First-principles data

Compound & Space group & Case & Theory & Remark & Result \\
\hline
a-InGaZnO (In:Ga:Zn = 2:1:1) & - & O atom (bonded to 2 In and 2 Zn; 3.18 Å from the defect) at an O vacancy holding two H (charge 0; as two H on metals; the missing O was bonded to 2 In and 2 Zn; nearest metals Zn at 2.0 Å, In at 2.1 Å, In at 2.2 Å, Zn at 2.5 Å and Zn at 3.4 Å) & HSE06 on r2SCAN geometries & such values missed their lab check; a learned potential made the glass & oxygen-17 quadrupolar coupling C_Q -3.87 MHz \\
fluorinated monoclinic HfO2(001), with 7.6 bridging F per nm², after adsorbing 3.8 HF per nm² & - & 1.05 nm² cell & r2SCAN+rVV10 & the starting surface has a lower form & total number of ruptured back bonds in the cell 0.0 \\
a-InGaZnO$_{4}$ at a low density of 5.53 g/cm³ & - & O atom (bonded to 3 Ga at 1.86 to 1.89 Å), quenched structure 6, no defects & HSE06 on r2SCAN geometries & such values missed their lab check; a learned potential made the glass & oxygen-17 quadrupolar coupling C_Q 5.70 MHz \\
decomposition of adsorbed CCCCO to adsorbed CCC and adsorbed CO on the Ru(10-11) surface & - & - & harmonic transition-state theory on r2SCAN+rVV10//rev-vdW-DF2 & the same calculation in rev-vdW-DF2 missed its lab check on barriers & decadic logarithm of the forward rate coefficient in s⁻¹ at 200 °C 9.5; decadic logarithm of the forward rate coefficient in s⁻¹ at 300 °C 10.2; decadic logarithm of the forward rate coefficient in s⁻¹ at 400 °C 10.7; base-10 logarithm of the per-site reverse rate constant in s⁻¹ at 300 °C and unit coverages 1.0 \\
interstitial C atom at the coincidence interface formed by the Al$_{3}$Sc(111) and Ti(0001) surfaces & - & 0.87 nm² of interface per solute atom, supercell with 1:4 surface cells, rotation angle 0°, in-plane strains in Ti of -1.6% and -1.6% & RPBE & not checked against measurements; an idealized interface, with no sites tried inside the Ti & segregation energy at the most stable site, relative to an interstitial site in bulk Al$_{3}$Sc (negative = favourable) -1.29 eV \\
WSi2 & I4/mmm & Sn migration by the interstitial mechanism & r2SCAN meta-GGA & not checked against measurements; may not be converged with the cell's size; a lower, disordered structure isn't counted & solution energy at the highest saddle point, relative to bulk Sn 11.15 eV \\
[RuF(OH)$_{4}$(H$_{2}$O)]²⁻ in aqueous solution & - & octahedrally coordinated, doublet spin state & ωB97M-V/SMD//B3LYP-D4 with no outer waters & - & E(HOMO) -7.373 eV; E$_{LUMO}$ (possibly a diffuse state) 0.910 eV; continuum solvation free energy ΔG$_{solv}$ -999.4 kJ/mol; dipole moment μ about the centre of mass 4.54 D \\
gaseous RuF2 & - & name: ruthenium difluoride & ωB97M-V//ωB97X-D3(BJ) & - & spin multiplicity of the lowest electronic state 5 \\
OH-terminated m-ZrO$_{2}$(-111) (4.5 bridging OH nm⁻²) & - & N atom (in C2H7NOZr; bonded to 2 C and Zr, and to Zr of the surface) of the adsorbed product of the step (O)2Zr(NMe2)2* + H2O → (O)2Zr(NMe2)(OH)* + HNMe2 (earlier: Zr(NMe2)4 binds at O-H and loses NMe2 as HNMe2, then the grafted group loses NMe2 as HNMe2 to another O-H), areal coverage of 0.75 per square nanometer & r2SCAN ΔSCF on r2SCAN+rVV10 geometries & its lab check passed, but had no case like this; the product may have lower forms & N 1s core ionization energy (relative to the vacuum level of the surface with no adsorbate, calibrated using one experimental peak) 402.18 eV \\
a-SiO$_{2}$ slab with 4.1 surface OH per nm² & - & reaction O-H* + Hf(OtBu)4 → O-Hf(OtBu)3* + tBuOH (Hf(OtBu)4 = tetrakis(tert-butoxo)hafnium) at a full inhibitor layer of trimethoxy(propyl)silane (bound by Si(nPr)(OMe)3 + H* → SiC5H13O2* + CH4O; 2.8 per nm²), less one molecule per cell,, lateral cell area: 1.45 nm² & HSE06-D3(BJ)//r2SCAN+rVV10 & not checked against measurements; crowded by its periodic images; one patch of a glass that a learned potential made; the slab has a lower form & ΔE‡ (from the adsorbed state) 1.88 eV \\
CHCOH(a) → CHCO(a) + H(a) on the Cu(111) facet & - & - & rev-vdW-DF2 & not checked against measurements & ΔE$_{r}$ (each adsorbed species calculated separately) -0.16 eV \\
Br atom elimination from SnFBr$_{2}$ upon gas-phase electron capture to leave the SnFBr⁻ anion & - & - & r2SCAN-D4//ωB97X-D3(BJ) & not checked against measurements & E$_{th}$ (thermochemical, 0 K) 0.01 eV \\
amorphous Si$_{2}$N$_{2}$O surface model with NH$_{2}$, OH and NH groups at respective areal densities of 1.7, 3.4 and 3.4 nm⁻² & - & reaction N-H* + Si2H6 → N-SiH3* + SiH4, 1.18 nm² surface unit cell, gas-phase pressure of 10 Pa & transition-state theory on HSE06-D3(BJ)//r2SCAN+rVV10 & r2SCAN+rVV10 missed its lab check on sticking probabilities; its edge-sharing tetrahedra may be unusually reactive; one patch of a glass that a learned potential made; the slab has a lower form; with estimated vibrations & base-10 logarithm of the per-site net rate in s⁻¹ at 150 °C, assuming no competing reactions -13.2; base-10 logarithm of the per-site net rate in s⁻¹ at 250 °C, assuming no competing reactions -10.6; base-10 logarithm of the per-site net rate in s⁻¹ at 350 °C, assuming no competing reactions -8.7; base-10 logarithm of the per-site net rate in s⁻¹ at 450 °C, assuming no competing reactions -7.4 \\
a free-standing (0001) film of 8 cation layers cut from α (corundum, R-3c) Al2O3 & - & indexed on a 4.8 × 4.8 × 13.0 Å cell, with 1 × (O replaced by 2 F) on each face per 20 Å² cell & one-shot HSE06 on r2SCAN+rVV10 orbitals and geometries & this method missed its lab check; the k-mesh can miss a band edge & ionisation energy I from bulk E$_{v}$ (mean of top and bottom faces) 11.38 eV \\
D88 pentatitanium trisilicide & - & - & PBEsol + Boltzmann transport & the same calculation in r2SCAN missed its lab check & phonon-limited electrical resistivity along a at 373 K 78.2 μΩ-cm; electron-phonon resistivity at 373 K along [001] 38.2 μΩ-cm; average electrical resistivity over crystal directions at 373 K, phonon scattering only 58.0 μΩ-cm \\
gas-phase dissociative ionization e⁻ + GaH2(OtBu) → GaH(OtBu)⁺ + H + 2 e⁻ & - & - & r2SCAN-D4//ωB97X-D3(BJ) & not checked against measurements & E$_{th}$ (thermochemical, 0 K) 9.97 eV \\